We ran r²SCAN on HSE06 geometries on In on Hf's site next to S on O's site in monoclinic HfO2 [P21/c] (charge 0, spin 1/2, on the O site with 3 Hf at a mean 2.08 Å, about C1 symmetry, nucleus: Hf with 7 O at 2.07 to 2.24 Å and 1 S at 2.82 Å, 2.82 Å from the atom with the most spin) (remark: this charge is never the stable one) and found that its spin density integrated over the atom's Voronoi cell is -0.008 electrons.
We ran PBEsol on HSE06 geometries on the Sn-Cr pair (Sn_{Si}–Cr_{i}) in diamond cubic Si (charge +1, spin 5/2, about C2v symmetry, nucleus: Cr with 9 Si at 2.48 to 2.78 Å and 1 Sn at 2.84 Å, part of the defect and with the most spin) and found that its spin density integrated over the atom's Voronoi cell is 3.327 electrons.
We ran PBEsol on HSE06 geometries on Al on Hf's site next to W on Hf's site in HfZrO4 [Pc] (polar orthorhombic phase, Hf and Zr in alternate (001) planes, charge 0, spin 1/2, about C1 symmetry, nucleus: W with 7 O at 1.89 to 2.29 Å, part of the defect and with the most spin) and found that its spin density integrated over the atom's Voronoi cell is 0.678 electrons.
When La on Zr's site next to Nb on Zr's site in monoclinic ZrO2 [P21/c] (charge -1, spin 1/2, about C1 symmetry, nucleus: O with 3 Zr at 2.08 to 2.35 Å, 1 Nb at 2.25 Å and 1 O at 2.39 Å, 2.25 Å from the atom with the most spin) is calculated with r²SCAN on HSE06 geometries, the spin density integrated over the atom's Voronoi cell is 0.028 electrons.
When the C-Ca pair (C_{Al}–Ca_{Al}) in alpha-Al2O3 [R-3c, rhombohedral] (charge -1, spin 1/2, about C1 symmetry, nucleus: Al with 6 O at 1.83 to 1.97 Å, 2.7 Å from the atom with the most spin) is calculated with r²SCAN on HSE06 geometries, the spin density integrated over the atom's Voronoi cell is 0.010 electrons.
We ran DD-PBE0 on HSE06 geometries on a Tc-on-Si substitution in β-Si3N4 (charge +2, spin 1/2, about Cs symmetry, nucleus: Tc with 4 N at 1.82 to 1.85 Å, part of the defect and with the most spin) and found that its spin density integrated over the atom's Voronoi cell is 0.686 electrons.
We ran HSE06 hybrid DFT on Co on Ti's site in tetragonal SrTiO3 [I4/mcm] (charge -1, spin 2, about C1 symmetry, nucleus: Ti with 6 O at 1.88 to 2.05 Å, 3.89 Å from the atom with the most spin) (remark: the ground state is unsure; some of the distortion may be the host's own) and found that its spin density integrated over the atom's Voronoi cell is 0.011 electrons, its spin-up minus spin-down s occupation in the atom's PAW sphere is 0.001 electrons, its l = 1 component of the spin population in the atom's PAW sphere is 0.004 electrons and its integrated d spin density inside the atomic PAW sphere is 0.007 electrons.
We ran r²SCAN on HSE06 geometries on Mg on Si's site next to vanadium (V, which isn't a vacancy) on Si's site in 4H-SiC [P63mc] (4H polytype, charge -2, spin 1/2, on the quasi-cubic site of Si and the quasi-cubic site of Si, about C1 symmetry, nucleus: C with 2 Si at 1.81 to 1.82 Å, 1 V at 1.85 Å and 1 Mg at 2.11 Å, 1.85 Å from the atom with the most spin) and found that its spin density integrated over the atom's Voronoi cell is -0.054 electrons.
We ran PBEsol on HSE06 geometries on the Zr-Zr pair (Zr_{Si}–Zr_{Si}) in low quartz (SiO2) (charge +1, spin 1/2, about C1 symmetry, nucleus: Si with 4 O at 1.59 to 1.63 Å, 3.5 Å from the atom with the most spin) and found that its spin density integrated over the atom's Voronoi cell is 0.000 electrons.
We ran PBEsol on HSE06 geometries on Zn on La's site in hexagonal La2O3 [P-3m1] (charge +1, spin 1, about Cs symmetry, nucleus: La with 7 O at 2.34 to 2.80 Å, 2.76 Å from the atom with the most spin, mean of 2 alike) (remark: a lower, rearranged state exists) and found that its spin density integrated over the atom's Voronoi cell is -0.005 electrons.
We ran r²SCAN on HSE06 geometries on the La-H pair (La_{Hf}–H_{i}) in zircon-type HfSiO4 (charge +1, spin 1/2, about C1 symmetry, nucleus: Si with 4 O at 1.61 to 1.66 Å, 2.83 Å from the atom with the most spin) (remark: the defect's images may have set the spin's place) and found that its spin density integrated over the atom's Voronoi cell is -0.004 electrons.
We ran r²SCAN on HSE06 geometries on substitutional Cu in Ge-I (at the measured lattice, charge 0, spin 1/2, about Cs symmetry, nucleus: Ge with 4 Ge at 2.45 to 2.46 Å, 3.99 Å from the atom with the most spin, mean of 2 alike) (remark: probably depends on the cell's size; sensitive to the k-mesh) and found that its spin density integrated over the atom's Voronoi cell is 0.035 electrons.
When the O-Si pair (O_{As}–Si_{Ga}) in zinc-blende GaAs [F-43m, cubic] (charge +1, spin 1/2, about C1 symmetry, nucleus: Ga with 4 As at 2.45 to 2.46 Å, 4.08 Å from the atom with the most spin) is calculated with HSE06 hybrid DFT (remark: this charge is never the stable one), the spin density integrated over the atom's Voronoi cell is 0.024 electrons, the spin-up minus spin-down s occupation in the atom's PAW sphere is 0.007 electrons, the l = 1 component of the spin population in the atom's PAW sphere is 0.010 electrons and the integrated d spin density inside the atomic PAW sphere is 0.003 electrons.
We ran PBEsol on HSE06 geometries on the Mg-Mg pair (Mg_{Ti}–Mg_{Ti}) in rutile TiO2 [P42/mnm, tetragonal] (charge -1, spin 1/2, about C1 symmetry, nucleus: Mg with 6 O at 1.90 to 2.07 Å, part of the defect, 2.07 Å from the atom with the most spin) (remark: this charge is never the stable one) and found that its spin density integrated over the atom's Voronoi cell is 0.000 electrons.
We ran r²SCAN on HSE06 geometries on Ag on Si's site in zinc-blende SiGe [F-43m] (an ordered alloy, charge 0, spin 1/2, about Cs symmetry, nucleus: Si with 4 Ge at 2.38 to 2.40 Å, 4.67 Å from the atom with the most spin, mean of 2 alike) (remark: not the lowest state that a search found; not HSE06's ground state; may be spin-contaminated; sensitive to the k-mesh) and found that its spin density integrated over the atom's Voronoi cell is 0.033 electrons.
When the Hf-Mg pair (Hf_{Al}–Mg_{Al}) in wurtzite AlN (charge -1, spin 1/2, about Cs symmetry, nucleus: Hf with 5 N at 2.04 to 2.92 Å, part of the defect and with the most spin) is calculated with PBEsol on HSE06 geometries, the spin density integrated over the atom's Voronoi cell is 0.256 electrons.
We ran r²SCAN on HSE06 geometries on the B-Ti pair (B_{Mg}–Ti_{Mg}) in periclase (MgO) (charge +1, spin 1, about C1 symmetry, nucleus: Ti with 6 O at 2.08 to 2.25 Å, part of the defect and with the most spin) and found that its spin density integrated over the atom's Voronoi cell is 1.633 electrons.
We ran DD-PBE0 on HSE06 geometries on the vacancy-H pair (V_{Y}–H_{i}) in cubic Y2O3 [Ia-3, cubic] (charge -1, spin 1/2, on the Y site with 6 O at a mean 2.28 Å, about C1 symmetry, nucleus: Y with 6 O at 2.19 to 2.31 Å, 2.29 Å from the atom with the most spin) (remark: this charge is never the stable one) and found that its spin density integrated over the atom's Voronoi cell is -0.010 electrons.
When the N-vacancy pair (N_{P}–V_{In}) in zinc-blende InP (charge -2, spin 1/2, about Cs symmetry, nucleus: P with 3 In at 2.52 to 2.53 Å, 3.99 Å from the atom with the most spin, mean of 2 alike) is calculated with r²SCAN on HSE06 geometries, the spin density integrated over the atom's Voronoi cell is 0.027 electrons.
When B on C's site next to Mg on C's site in C [Fd-3m] (charge +1, spin 1, about C3v symmetry, nucleus: C with 4 C at 1.48 to 1.55 Å, 1.48 Å from the atom with the most spin, mean of 3 alike) is calculated with r²SCAN on HSE06 geometries, the spin density integrated over the atom's Voronoi cell is 0.000 electrons.